DFT results

| compound | symmetry | system | functional | remark | result |
|---|---|---|---|---|---|
| MnP-type nickel monosilicide | - | - | r²SCAN | - | average DOS within approximately ±0.2 eV of the Fermi level 0.263 states/eV per atom |
| HfCoNiSi2 | I-4m2 | (100)-oriented surface, 7.4 Å slab | DFT-LDA | - | average DOS within approximately ±0.2 eV of the Fermi level 0.744 states/eV per atom |
| PtTe | R-3m | - | r2SCAN+rVV10 | - | average DOS within approximately ±0.2 eV of the Fermi level 0.440 states/eV per atom; Fermi velocity averaged over the Fermi surface 8.350 10⁵ m/s |
| VSnSe4 | P2/m | sheet, 1 layer | DFT-LDA | - | average DOS within approximately ±0.2 eV of the Fermi level 0.495 states/eV per atom; spin polarization near the Fermi level 47.68 %; highest spin moment of any atom 0.947 μ_B |
| TaMnSi4 | C2/m | (100)-oriented surface, 15.6 Å slab | GGA-PBE | - | average DOS within approximately ±0.2 eV of the Fermi level 0.461 states/eV per atom; spin polarization near the Fermi level 5.03 %; highest spin moment of any atom 1.258 μ_B |
| D022 NbAl3 | I4/mmm | - | GGA-PBE | - | average DOS within approximately ±0.2 eV of the Fermi level 0.132 states/eV per atom |
| AlCu | P-6m2 | - | DFT-LDA | - | average DOS within approximately ±0.2 eV of the Fermi level 0.237 states/eV per atom |
| hcp nickel | P6_3/mmc | (10-10)-oriented surface, 6.5 Å slab | GGA-PBE | - | average DOS within approximately ±0.2 eV of the Fermi level 2.013 states/eV per atom; spin polarization near the Fermi level -83.89 %; highest spin moment of any atom 0.719 μ_B |
| W2Ni | I4/mmm | (100)-oriented surface, 8.0 Å slab | RPBE | - | average DOS within approximately ±0.2 eV of the Fermi level 0.951 states/eV per atom |
| copper | - | (001)-oriented film, about 7 Å thick, with cobalt in place of the outermost copper | r²SCAN | - | average DOS within approximately ±0.2 eV of the Fermi level 0.872 states/eV per atom; spin polarization near the Fermi level -68.97 %; highest spin moment of any atom 1.978 μ_B |
| copper chromium diselenide | R3m | (11-20)-oriented surface, 3.7 Å slab | r²SCAN | - | average DOS within approximately ±0.2 eV of the Fermi level 0.417 states/eV per atom; spin polarization near the Fermi level 100 %; highest spin moment of any atom 3.295 μ_B |
| PdNiGe2 | Pmc2_1 | (010)-oriented surface, 5.9 Å slab | DFT-LDA | - | average DOS within approximately ±0.2 eV of the Fermi level 0.535 states/eV per atom |
| D022 TaAl3 | I4/mmm | - | GGA-PBEsol | - | average DOS within approximately ±0.2 eV of the Fermi level 0.166 states/eV per atom; Fermi velocity averaged over the Fermi surface 3.458 10⁵ m/s |
| rock-salt ScN | Fm-3m | (110) surface, 11.1 Å film | GGA-PBEsol | - | average DOS within approximately ±0.2 eV of the Fermi level 0.073 states/eV per atom |
| Mn2SeTe | P4mm | freestanding sheet, 2 layers thick | DFT-LDA | - | average DOS within approximately ±0.2 eV of the Fermi level 0.652 states/eV per atom; spin polarization near the Fermi level 47.34 %; highest spin moment of any atom 1.583 μ_B |
| Cu3Au-type HfRh3 | - | (111)-oriented surface, 9.1 Å slab | GGA-PBE | - | average DOS within approximately ±0.2 eV of the Fermi level 1.039 states/eV per atom |
| RhCo | P-6m2 | - | GGA-PBEsol | - | average DOS within approximately ±0.2 eV of the Fermi level 1.146 states/eV per atom; Fermi velocity averaged over the Fermi surface 3.474 10⁵ m/s; spin polarization near the Fermi level -15.98 %; highest spin moment of any atom 1.970 μ_B |
| Nb4C3 | R-3m | (11-20)-oriented surface, 6.2 Å slab | r²SCAN | - | average DOS within approximately ±0.2 eV of the Fermi level 0.558 states/eV per atom |
| NiPdSi2 | Pmn21 | (100) surface, 8.5 Å film | GGA-PBEsol | - | average DOS within approximately ±0.2 eV of the Fermi level 0.415 states/eV per atom |
| InGaPSb | R3m | - | GGA-PBEsol | - | average DOS within approximately ±0.2 eV of the Fermi level 0.151 states/eV per atom; Fermi velocity averaged over the Fermi surface 3.884 10⁵ m/s |
| MnPdTe2 | P-3m1 | - | GGA-PBEsol | - | average DOS within approximately ±0.2 eV of the Fermi level 0.529 states/eV per atom; spin polarization near the Fermi level 13.40 %; highest spin moment of any atom 3.494 μ_B |
| MgLu2Ga | Fm-3m | (110)-oriented surface, 7.5 Å slab | GGA-PBEsol | - | average DOS within approximately ±0.2 eV of the Fermi level 0.757 states/eV per atom |
| Rh3Si2 | - | (0001)-oriented film, slab thickness of about 10 Å | DFT-LDA | - | average DOS within approximately ±0.2 eV of the Fermi level 0.545 states/eV per atom |
| L10 NiMn | - | (110)-oriented surface, 12.3 Å slab | GGA-PBE | - | average DOS within approximately ±0.2 eV of the Fermi level 0.649 states/eV per atom; spin polarization near the Fermi level -39.31 %; highest spin moment of any atom 3.751 μ_B |
| molybdenum mononitride | P6_3/mmc | (11-20)-oriented surface, 4.2 Å slab | r²SCAN | doubtful | average DOS within approximately ±0.2 eV of the Fermi level 0.407 states/eV per atom |
| MnCuCdAl | P4mm | (110)-oriented surface, 4.0 Å slab | DFT-LDA | - | average DOS within approximately ±0.2 eV of the Fermi level 0.793 states/eV per atom; spin polarization near the Fermi level -27.87 %; highest spin moment of any atom 3.723 μ_B |
| HfTiSi2 | P2_1/m | (010)-oriented surface, 9.3 Å slab | DFT-LDA | - | average DOS within approximately ±0.2 eV of the Fermi level 0.500 states/eV per atom |
| B27-titanium monoboride | - | (001)-oriented surface, 4.5 Å slab | GGA-PBEsol | - | average DOS within approximately ±0.2 eV of the Fermi level 1.031 states/eV per atom |
| HfSi | - | (001) film, about 8 Å thick | GGA-PBE | - | average DOS within approximately ±0.2 eV of the Fermi level 0.757 states/eV per atom |
| zinc-blende tantalum(IV) carbide | - | - | PW91 | - | average DOS within approximately ±0.2 eV of the Fermi level 0.356 states/eV per atom; Fermi velocity averaged over the Fermi surface 6.973 10⁵ m/s |
| MoSi | P213 | (001) surface, 9.7 Å film | DFT-LDA | - | average DOS within approximately ±0.2 eV of the Fermi level 0.705 states/eV per atom |
| AuCu | Pmmn | (100)-oriented surface, 4.2 Å slab | GGA-PBE | - | average DOS within approximately ±0.2 eV of the Fermi level 0.341 states/eV per atom |